DFT results

| Compound | Space group | Functional | Remark | Energy of formation [eV/atom] |
|---|---|---|---|---|
| Pt<sub>4</sub>CuAl<sub>3</sub> | Pmmm | LDA | doubtful: it includes the strain energy of another functional's geometry | -0.9 |
| Y<sub>2</sub>RuZnB | P4/mmm | PBEsol | - | -0.3 |
| MgNd<sub>2</sub>CoCd | P4/mmm | PBEsol | - | -0.1 |
| RbScS<sub>2</sub> | R3m | revTPSS | doubtful: it includes the strain energy of another functional's geometry | -1.8 |